Simulation summary

w-aluminium nitride, Zr-vacancy pair (Zr(Al)–V(Al)), charge +1, spin 3/2, about Cs symmetry, nucleus: Al with 4 N at 1.87 to 1.88 Å, 1.88 Å from the atom with the most spin, mean of 2 alike / DD-PBE0 on HSE06 geometries (remark: the ground state is unsure) / quadrupole coupling constant CQ(²⁷Al): 2.92 MHz / net spin within the atom's Voronoi cell: 0.000 electrons
alpha-Al2O3 (space group R-3c), Tc on Al's site, charge 0, spin 1, about C1 symmetry, nucleus: Al with 6 O at 1.85 to 1.98 Å, 3.51 Å from the atom with the most spin / HSE06 / quadrupole coupling constant CQ(²⁷Al): 1.86 MHz / ηQ: 0.39 / net spin within the atom's Voronoi cell: 0.004 electrons / spin-up minus spin-down s occupation in the atom's PAW sphere: 0.001 electrons / p-orbital spin population in the atom's PAW sphere: 0.002 electrons / d-orbital spin population in the atom's PAW sphere: 0.001 electrons